First-principles data

trirhenium nonachloride (R3̄m) by r2SCAN+rVV10 -> specific heat capacity at constant volume cV (T = 298 K) 0.309 J/g·K
NiCo2F6 (P42/mnm) by r2SCAN+U -> specific heat capacity at constant volume cV (T = 298 K) 0.654 J/g·K
Al₂CaBa₂P₄ (C2/m) by r2SCAN+rVV10 -> specific heat capacity at constant volume cV (T = 298 K) 0.411 J/g·K
CsNaSe (P4/nmm) by r2SCAN+rVV10 -> specific heat capacity at constant volume cV (T = 298 K) 0.310 J/g·K
SbOF₃ (P2₁2₁2₁) by DFT-r2SCAN -> specific heat capacity at constant volume cV (T = 298 K) 0.502 J/g·K
SrGa4O7 (Pmn21) by DFT-r2SCAN -> specific heat capacity at constant volume cV (T = 298 K) 0.471 J/g·K
SrZnNiP₂O₈ (P1̄) by r2SCAN+U -> specific heat capacity at constant volume cV (T = 298 K) 0.551 J/g·K
ZnLaF₅ (C2/c) by DFT-r2SCAN -> specific heat capacity at constant volume cV (T = 298 K) 0.518 J/g·K
defect chalcopyrite cadmium gallium sulfide (I4̄) by DFT-r2SCAN -> specific heat capacity at constant volume cV (T = 298 K) 0.412 J/g·K
Bi₂Sr₄O (I4mm) by r2SCAN+rVV10 -> specific heat capacity at constant volume cV (T = 298 K) 0.214 J/g·K
AlSr₃N₃ (P6₃/m) by DFT-r2SCAN -> specific heat capacity at constant volume cV (T = 298 K) 0.435 J/g·K
PtMgSr₃O₆ (R3̄c) by DFT-r2SCAN -> specific heat capacity at constant volume cV (T = 298 K) 0.387 J/g·K
germanium(IV) oxide (I4̄2d) by DFT-r2SCAN -> specific heat capacity at constant volume cV (T = 298 K) 0.498 J/g·K
AuCuSe₂S₂ (P2₁/m) by DFT-r2SCAN -> specific heat capacity at constant volume cV (T = 298 K) 0.288 J/g·K
2H-gallium monoarsenide by DFT-r2SCAN -> specific heat capacity at constant volume cV (T = 298 K) 0.321 J/g·K
ZnNiPtO4 (Imma) by r2SCAN+U -> specific heat capacity at constant volume cV (T = 298 K) 0.342 J/g·K
Tl₂Mn(H₂P₂O₇)₂·2H₂O (P1̄) by r2SCAN+U -> specific heat capacity at constant volume cV (T = 298 K) 0.505 J/g·K
SiS₂O₈ (C2/m) by r2SCAN+rVV10 -> specific heat capacity at constant volume cV (T = 298 K) 0.732 J/g·K
ZrCu₄Te₄ (I4̄2m) by r2SCAN+rVV10 -> specific heat capacity at constant volume cV (T = 298 K) 0.252 J/g·K
Bi₂Ba₅O₁₀ (Cc) by DFT-r2SCAN -> specific heat capacity at constant volume cV (T = 298 K) 0.289 J/g·K
Bi₃AsTe₆ (R3m) by r2SCAN+rVV10 -> specific heat capacity at constant volume cV (T = 298 K) 0.167 J/g·K
SnAgLaSe₃ (P2₁/m) by r2SCAN+rVV10 -> specific heat capacity at constant volume cV (T = 298 K) 0.242 J/g·K
CoSrAs₂O₇ (P2₁/c) by r2SCAN+U -> specific heat capacity at constant volume cV (T = 298 K) 0.497 J/g·K
MgSr₃Ge₂O₈ (C2/c) by DFT-r2SCAN -> specific heat capacity at constant volume cV (T = 298 K) 0.490 J/g·K